Computed values

Crystal, Case, Method, Remark, Result
interstitial C at the asymmetric 22° grain boundary (10 -9 -1 7)/(5 -11 6 7) in hcp Ru, "site ranked 96 of 101 from the most stable by a learned potential, 0.84 solute atoms per nm²", r2SCAN + Landauer transport, this method missed its lab check on pure metals' clean boundaries, specific resistance added to the clean boundary's 0.054 fΩ m²; specific resistance 0.716 fΩ m²; mean electron reflection probability (incident from the (10 -9 -1 7) grain) 52.7 %; mean electron reflection probability (incident from the (5 -11 6 7) grain) 53.8 %; Landauer conductance per area 0.7435 ×10¹⁵ S/m²
Ru at the Σ9 (114)[1-10] symmetric tilt grain boundary in bcc Mo, "substituting for Mo, 2.37 solute atoms per nm²", LAK + Landauer transport, the same calculation in r2SCAN missed its lab check on pure metals' clean boundaries; may not be converged, specific resistance added to the clean boundary's 0.006 fΩ m²; specific resistance 0.965 fΩ m²; mean electron reflection probability 53.3 %; Landauer conductance per area 0.5526 ×10¹⁵ S/m²